{"compound": "LaYAl6", "space_group": "P-6m2, #187", "system": "neutral Al interstitial, 48-atom cell, from the pure elements", "method": "r²SCAN", "formation energy [eV]": 2.32}
{"compound": "Hf3Ru3As2P", "space_group": "P3, #143", "system": "Si substitutional on As (next to 3 Hf and 6 Ru), 1 in 6", "method": "GGA-PBEsol", "substitution energy [eV]": -0.91}
{"compound": "CdHgBr4", "space_group": "P-4m2", "system": "Se substituting for Br (next to 2 Hg), under +0.75% of biaxial strain in the (001) plane, 1 in 16", "method": "PBE+D3(BJ)", "net spin moment of the cell [μB]": 1, "largest spin moment on one atom [μB]": 0.478}
{"compound": "ZnSiN2", "space_group": "P3m1, #156", "system": "(11-20) facet, 13.8 Å film", "method": "HSE06@PBE", "electron affinity [eV]": 3.70}
{"compound": "Cd2Al4S7O", "space_group": "R3m, #160", "method": "r²SCAN", "formation energy [eV/atom]": -1.25}
{"compound": "W2Mo2Se7Te", "space_group": "Pm, #6", "method": "rev-vdW-DF2", "lattice constant a [Å]": 6.890, "lattice constant b [Å]": 3.334, "lattice constant c [Å]": 11.55}
{"compound": "HfZr3CN3", "space_group": "R3m", "system": "neutral Zr vacancy (site 2 of 3), 32-atom cell", "method": "GGA-PBE", "mean outward shift of the defect site's first shell of neighbours [Å]": 0.093, "largest shift of a host atom [Å]": 0.114}
{"compound": "In2AlGaO6", "space_group": "Cm, #8", "method": "r²SCAN", "electron effective mass [m_e]": 0.25}
{"compound": "AuLiGa", "space_group": "F-43m, #216", "system": "(110) facet, 14.9 Å film", "method": "RPBE+D3", "work function [eV]": 3.16}
{"compound": "RuTe2", "space_group": "Pa-3", "system": "(001) surface, 12.8 Å film", "method": "GGA-PBEsol", "electron affinity [eV]": 4.66}
{"compound": "ZnInAlO4", "space_group": "Imma", "method": "MACE-MPA-0+D3(BJ) (machine-learned potential)", "formation energy [eV/atom]": -2.21}
{"compound": "CdZnTe2", "space_group": "P1, #1", "system": "Sb substitutional on Zn (site 2 of 2), 1 in 8", "method": "r²SCAN", "lattice constant a [Å]": 4.535, "lattice constant b [Å]": 7.801, "lattice constant c [Å]": 7.797, "mean distance from the doped site to its 4 nearest neighbours [Å]": 3.077, "change in volume per atom [%]": 2.494}
{"compound": "In2Te5", "space_group": "I4/m", "observed": "In2Te5 (phase not stated): formation enthalpy -175.3 kJ/mol (298.15 K)", "method": "GGA-PBEsol", "formation energy [eV/atom]": -0.20}
{"compound": "GeSiO4", "space_group": "P2_1/c, #14", "system": "(001) facet, 9.4 Å film", "method": "HSE06@PBE", "calculated band gap [eV]": 4.49}
{"compound": "PdNiSi2", "space_group": "P2_1, #4", "method": "GGA-PBEsol", "remark": "doubtful: it includes the strain energy of another functional's geometry", "formation energy [eV/atom]": -0.41}
{"compound": "Zr2S2TeSe", "system": "sheet", "method": "r²SCAN", "electron affinity [eV]": 5.12}